Calculated properties

crystal  case  method  remark  result
adsorbed GaCl$_3$ on the hydroxylated ($\bar{1}$11) surface of monoclinic HfO$_2$, with 2.3 terminal and 2.3 bridging OH groups per nm²  adsorbed without dissociation, 0.76/nm²  ωB97M-V//r²SCAN+rVV10  not checked against measurements; counts from the monomer, though the vapour can be largely dimers  energy of adsorption, negative when adsorption is favorable -2.73 eV
W(NtBu)2(NMe2)2 adsorbed on Si(100)-(2×1), with one OH and one H on each dimer, and every OH on the same side of the row  coverage 0.42 per nm², intact  HSE06-D3//r²SCAN+rVV10  not checked against measurements  energy of adsorption, negative when adsorption is favorable -0.98 eV
EtOH adsorbed on α-quartz SiO2(0001) with 9.7 geminal silanols per nm²  adsorbed without dissociation, 0.70/nm²  RPA+rSE@PBEsol//r²SCAN+rVV10  the same calculation in CCSD(T)-corrected RPA+rSE missed its lab check  energy of adsorption, negative when adsorption is favorable -0.64 eV
SnMe(NMe2)3 adsorbed on hydroxylated α-Al2O3(0001), with 15.3 bridging OH per nm²  adsorbed without dissociation, 0.73/nm²  rev-vdW-DF2//r²SCAN+rVV10  not checked against measurements  energy of adsorption, negative when adsorption is favorable -1.01 eV
cyclo[C(CH$_2$CH$_3$)CH$_2$CH$_2$CH$_2$CH$_2$CH](ads) on Mo(111)  -  RPBE//rev-vdW-DF2  the same calculation in rev-vdW-DF2 missed its lab check  E$_{ad}$ (negative = bound) 0.31 eV; formation energy referenced to gas-phase CH$_4$ and H$_2$ 7.81 eV
SiHMe3 adsorbed on β-Si3N4(0001) with 6.0 NH2 and 6.0 NH per nm²  adsorbed without dissociation, 0.67/nm²  rev-vdW-DF2//r²SCAN+rVV10  not checked against measurements  energy of adsorption, negative when adsorption is favorable -0.36 eV
N$_2$H$_4$/Ru(0001)  -  r²SCAN+rVV10//rev-vdW-DF2  the same calculation in rev-vdW-DF2 missed its lab check  E$_{ad}$ (negative = bound) -1.91 eV; formation energy referenced to gas-phase NH$_3$ and H$_2$ 0.14 eV
CF$_2$ on a Ge(100)-(2×1) slab whose dimer atoms each carry one H  adsorbed without dissociation, 0.78/nm²  HSE06-D3//r²SCAN+rVV10  not checked against measurements; at best metastable, as a reacted form is lower in r2SCAN+rVV10  energy of adsorption, negative when adsorption is favorable -0.13 eV
H$_2$O on a Si$_{0.5}$Ge$_{0.5}$(100) slab with Si-bound OH and Ge-bound H on each dimer, on alternating sides of the row  adsorbed without dissociation, 0.82/nm²  RPA+rSE@PBEsol//r²SCAN+rVV10  not checked against measurements; one random arrangement of the alloy  energy of adsorption, negative when adsorption is favorable -0.67 eV
Ir(acac)(CO)2 adsorbed on Ir(111) precovered with 1.2 acac per nm²  1.61 nm² cell, acac: acetylacetonate  r²SCAN+rVV10//rev-vdW-DF2  the same calculation in rev-vdW-DF2 missed its lab check on clean surfaces  E$_{ad}$ (negative = bound) -3.32 eV; ΔE$_{ads}$ relative to the clean surface (positive = weaker adsorption) 0.24 eV
SiCl4 adsorbed on a free monolayer of MoS2, with one top S in 16 missing  coverage 0.72 per nm², intact  ωB97M-V//r²SCAN+rVV10  not checked against measurements  energy of adsorption, negative when adsorption is favorable -0.54 eV
HCOOH on NH-covered TiN(111) (θ = 1 ML NH, next-layer N sites)  adsorbed without dissociation, 1.08/nm²  vdW-DF2  not checked against measurements; an idealized termination  energy of adsorption, negative when adsorption is favorable -0.38 eV